| compound | space group | system | functional | remark | isotropic hyperfine parameter A_iso of ¹⁴N [MHz] | ¹⁴N dipolar HFCC A_dip (A∥ = A_iso + 2A_dip) [MHz] |
|---|---|---|---|---|---|---|
| beta-silicon nitride | #176 | C-on-N substitution, charge 0, spin 1/2, on the N site with 3 Si at a mean 1.73 Å, about C3h symmetry, nucleus: N with 3 Si at 1.73 to 1.74 Å, 2.88 Å from the atom with the most spin, mean of 6 alike | r2SCAN on HSE06 geometries | in a test radical the isotropic part was over 25% off the all-electron value | 2.39 | 0.88 |